Compound, Space group, Case, Functional, Remark, Result
theta-aluminium oxide, -, "substitutional gallium on the aluminum site, most stable geometry for each charge state", hybrid DFT (HSE06), not checked against measurements, "lowest eigenvalue of the elastic dipole tensor in charge state 0 (positive for lattice expansion) 3.0 eV; intermediate principal elastic dipole component, charge 0 (sign convention: positive = expansive) 3.0 eV; largest principal value of the elastic dipole tensor in charge state 0 (positive for lattice expansion) 3.4 eV"
3C-silicon carbide, -, "pair made of a carbon-on-silicon antisite defect and an interstitial hydrogen atom, most stable geometry for each charge state", hybrid DFT (HSE06), not checked against measurements, "lowest eigenvalue of the elastic dipole tensor in charge state 0 (positive for lattice expansion) -13.6 eV; intermediate principal elastic dipole component, charge 0 (sign convention: positive = expansive) -13.6 eV; largest principal value of the elastic dipole tensor in charge state 0 (positive for lattice expansion) 13.4 eV"
bixbyite indium sesquioxide, -, "substitutional cadmium on the indium site, most stable geometry for each charge state", DD-r2SCAN, not checked against measurements, "lowest of the three principal elastic dipole components, charge -1, Fermi level pinned to the VBM (positive = lattice dilation) 3.8 eV; P2 (principal elastic dipole components ordered P1 ≤ P2 ≤ P3, positive = expansive), q = -1, EF = E_VBM 5.2 eV; largest principal value of the elastic dipole tensor in charge state -1 with the Fermi level at the VBM (positive for lattice expansion) 5.3 eV"
β-gallia, C2/m, "pair made of substitutional germanium on the gallium site and a native oxygen interstitial, most stable geometry for each charge state", DFT (r2SCAN), not checked against measurements, "lowest of the three principal elastic dipole components, charge +1, Fermi level pinned to the VBM (positive = lattice dilation) 2.5 eV; P2 (principal elastic dipole components ordered P1 ≤ P2 ≤ P3, positive = expansive), q = +1, EF = E_VBM 8.1 eV; largest principal value of the elastic dipole tensor in charge state +1 with the Fermi level at the VBM (positive for lattice expansion) 15.9 eV"
IGZO, P2/m, "pair made of substitutional nitrogen on the oxygen site and substitutional nitrogen on the oxygen site, cations ordered, energetically most favourable configuration at each charge", hybrid DFT (HSE06), the pair may not be bound; not checked against measurements, "lowest of the three principal elastic dipole components, charge -2, Fermi level pinned to the VBM (positive = lattice dilation) -1.4 eV; P2 (principal elastic dipole components ordered P1 ≤ P2 ≤ P3, positive = expansive), q = -2, EF = E_VBM 6.5 eV; largest principal value of the elastic dipole tensor in charge state -2 with the Fermi level at the VBM (positive for lattice expansion) 7.1 eV"
zinc-blende aluminum arsenide, F-43m, "pair made of substitutional carbon on the arsenic site and an interstitial hydrogen atom, most stable geometry for each charge state", hybrid DFT (HSE06), not checked against measurements, "lowest of the three principal elastic dipole components, charge -2, Fermi level pinned to the VBM (positive = lattice dilation) -12.7 eV; P2 (principal elastic dipole components ordered P1 ≤ P2 ≤ P3, positive = expansive), q = -2, EF = E_VBM -12.0 eV; largest principal value of the elastic dipole tensor in charge state -2 with the Fermi level at the VBM (positive for lattice expansion) -11.2 eV"
monoclinic HfO2, P21/c, "C on O's site, in its lowest form at each charge", hybrid DFT (HSE06), not checked against measurements, "lowest of the three principal elastic dipole components, charge -2, Fermi level pinned to the VBM (positive = lattice dilation) 5.5 eV; P2 (principal elastic dipole components ordered P1 ≤ P2 ≤ P3, positive = expansive), q = -2, EF = E_VBM 6.8 eV; largest principal value of the elastic dipole tensor in charge state -2 with the Fermi level at the VBM (positive for lattice expansion) 15.6 eV"
diamond-cubic germanium, Fd-3m, "interstitial tin atom, at the lowest point of the migration energy curve", DFT (PBEsol), a rival form or path lies close; the same calculation in r2SCAN missed its lab check, "lowest of the three principal elastic dipole components, charge +2, Fermi level pinned to the VBM (positive = lattice dilation) 14.0 eV; P2 (principal elastic dipole components ordered P1 ≤ P2 ≤ P3, positive = expansive), q = +2, EF = E_VBM 15.0 eV; largest principal value of the elastic dipole tensor in charge state +2 with the Fermi level at the VBM (positive for lattice expansion) 15.2 eV"
MgO, Fm-3m, "interstitial B, in the lowest form on its migration path", DFT (r2SCAN), the supercell may bias an open shell's anisotropy; not checked against measurements, "lowest of the three principal elastic dipole components, charge -1, Fermi level pinned to the VBM (positive = lattice dilation) 25.5 eV; P2 (principal elastic dipole components ordered P1 ≤ P2 ≤ P3, positive = expansive), q = -1, EF = E_VBM 25.5 eV; largest principal value of the elastic dipole tensor in charge state -1 with the Fermi level at the VBM (positive for lattice expansion) 26.4 eV"
L12 Al3Sc, Pm-3m, S on Al's site, DFT (r2SCAN), not checked against measurements, "algebraically smallest eigenvalue of Pij, the elastic dipole tensor (positive if the crystal expands) -2.1 eV; second-largest principal component of the elastic dipole tensor (positive if the defect expands the lattice) -2.1 eV; elastic dipole tensor, max. principal value (> 0 for expansion) 7.9 eV"
diamond cubic silicon, -, "pair made of a bismuth substitutional and a silicon vacancy, at the lowest point of the migration energy curve", hybrid DFT (HSE06), the same calculation in r2SCAN missed its lab check, "lowest of the three principal elastic dipole components, charge -1, Fermi level pinned to the VBM (positive = lattice dilation) -1.6 eV; P2 (principal elastic dipole components ordered P1 ≤ P2 ≤ P3, positive = expansive), q = -1, EF = E_VBM -1.6 eV; largest principal value of the elastic dipole tensor in charge state -1 with the Fermi level at the VBM (positive for lattice expansion) -0.4 eV"
β-silicon nitride, -, "substitutional arsenic on the silicon site, most stable geometry for each charge state", DD-r2SCAN, not checked against measurements, "lowest of the three principal elastic dipole components, charge +1, Fermi level pinned to the VBM (positive = lattice dilation) 2.9 eV; P2 (principal elastic dipole components ordered P1 ≤ P2 ≤ P3, positive = expansive), q = +1, EF = E_VBM 3.9 eV; largest principal value of the elastic dipole tensor in charge state +1 with the Fermi level at the VBM (positive for lattice expansion) 4.7 eV"
wurtzite AlN, P63mc, "Ir on Al's site, in its lowest form at each charge", hybrid DFT (HSE06), not checked against measurements, "lowest eigenvalue of the elastic dipole tensor in charge state 0 (positive for lattice expansion) 0.0 eV; intermediate principal elastic dipole component, charge 0 (sign convention: positive = expansive) 11.2 eV; largest principal value of the elastic dipole tensor in charge state 0 (positive for lattice expansion) 11.2 eV"
zircon-type ZrSiO4, -, "pair made of an oxygen vacancy and a zirconium vacancy, most stable geometry for each charge state", DD-r2SCAN, not checked against measurements, "lowest eigenvalue of the elastic dipole tensor in charge state 0 (positive for lattice expansion) -5.4 eV; intermediate principal elastic dipole component, charge 0 (sign convention: positive = expansive) 9.7 eV; largest principal value of the elastic dipole tensor in charge state 0 (positive for lattice expansion) 21.8 eV"
CuAu-type GaInAs2, -, "substitutional carbon on the arsenic site, ordered alloy, lowest-energy configuration for each charge state", DFT (r2SCAN), not checked against measurements, "lowest of the three principal elastic dipole components, charge -1, Fermi level pinned to the VBM (positive = lattice dilation) -13.7 eV; P2 (principal elastic dipole components ordered P1 ≤ P2 ≤ P3, positive = expansive), q = -1, EF = E_VBM -11.5 eV; largest principal value of the elastic dipole tensor in charge state -1 with the Fermi level at the VBM (positive for lattice expansion) -10.2 eV"
C54 titanium disilicide, -, substitutional molybdenum on the titanium site, DFT (PBEsol), not checked against measurements, "algebraically smallest eigenvalue of Pij, the elastic dipole tensor (positive if the crystal expands) -2.8 eV; second-largest principal component of the elastic dipole tensor (positive if the defect expands the lattice) -2.4 eV; elastic dipole tensor, max. principal value (> 0 for expansion) -2.3 eV"
B20 CoSi, P213, N on Si's site, DFT (r2SCAN), not checked against measurements, "algebraically smallest eigenvalue of Pij, the elastic dipole tensor (positive if the crystal expands) 2.3 eV; second-largest principal component of the elastic dipole tensor (positive if the defect expands the lattice) 2.3 eV; elastic dipole tensor, max. principal value (> 0 for expansion) 4.7 eV"
rutile SnO2, P42/mnm, "In on Sn's site, in its lowest form at each charge", HSEsol, the supercell may bias an open shell's anisotropy; not checked against measurements, "lowest of the three principal elastic dipole components, charge +1, Fermi level pinned to the VBM (positive = lattice dilation) -0.1 eV; P2 (principal elastic dipole components ordered P1 ≤ P2 ≤ P3, positive = expansive), q = +1, EF = E_VBM 10.2 eV; largest principal value of the elastic dipole tensor in charge state +1 with the Fermi level at the VBM (positive for lattice expansion) 16.5 eV"
rhombohedral LaAlO3, R-3c, "vacancy of O next to a vacancy of O, in its lowest form at each charge", DD-r2SCAN, "rough, as the host's stress is far from linear; the supercell may bias an open shell's anisotropy; not checked against measurements", "lowest of the three principal elastic dipole components, charge +1, Fermi level pinned to the VBM (positive = lattice dilation) -3.4 eV; P2 (principal elastic dipole components ordered P1 ≤ P2 ≤ P3, positive = expansive), q = +1, EF = E_VBM -1.1 eV; largest principal value of the elastic dipole tensor in charge state +1 with the Fermi level at the VBM (positive for lattice expansion) 0.0 eV"
monoclinic ZrO2, P21/c, "interstitial Ca, in the lowest form on its migration path", DFT (PBEsol), a rival form or path lies close; not checked against measurements, "lowest of the three principal elastic dipole components, charge +2, Fermi level pinned to the VBM (positive = lattice dilation) 7.2 eV; P2 (principal elastic dipole components ordered P1 ≤ P2 ≤ P3, positive = expansive), q = +2, EF = E_VBM 18.8 eV; largest principal value of the elastic dipole tensor in charge state +2 with the Fermi level at the VBM (positive for lattice expansion) 22.3 eV"
low quartz (silicon dioxide), -, "substitutional vanadium on the silicon site, most stable geometry for each charge state", DD-r2SCAN, not checked against measurements, "lowest of the three principal elastic dipole components, charge +1, Fermi level pinned to the VBM (positive = lattice dilation) -0.3 eV; P2 (principal elastic dipole components ordered P1 ≤ P2 ≤ P3, positive = expansive), q = +1, EF = E_VBM 1.1 eV; largest principal value of the elastic dipole tensor in charge state +1 with the Fermi level at the VBM (positive for lattice expansion) 1.5 eV"
cuprite dicopper oxide, -, "interstitial hydrogen atom, at the lowest point of the migration energy curve", DD-r2SCAN, not checked against measurements, "lowest of the three principal elastic dipole components, charge +1, Fermi level pinned to the VBM (positive = lattice dilation) 0.3 eV; P2 (principal elastic dipole components ordered P1 ≤ P2 ≤ P3, positive = expansive), q = +1, EF = E_VBM 0.3 eV; largest principal value of the elastic dipole tensor in charge state +1 with the Fermi level at the VBM (positive for lattice expansion) 1.8 eV"
zinc-blende SiGe, F-43m, "substitutional zinc on the silicon site, ordered alloy, lowest-energy configuration for each charge state", hybrid DFT (HSE06), not checked against measurements, "lowest eigenvalue of the elastic dipole tensor in charge state 0 (positive for lattice expansion) -0.4 eV; intermediate principal elastic dipole component, charge 0 (sign convention: positive = expansive) -0.4 eV; largest principal value of the elastic dipole tensor in charge state 0 (positive for lattice expansion) 7.4 eV"
A-lanthanum(III) oxide, -, "interstitial carbon atom, at the lowest point of the migration energy curve", DFT (r2SCAN), a rival form or path lies close; not checked against measurements, "lowest of the three principal elastic dipole components, charge -2, Fermi level pinned to the VBM (positive = lattice dilation) 10.6 eV; P2 (principal elastic dipole components ordered P1 ≤ P2 ≤ P3, positive = expansive), q = -2, EF = E_VBM 20.1 eV; largest principal value of the elastic dipole tensor in charge state -2 with the Fermi level at the VBM (positive for lattice expansion) 20.1 eV"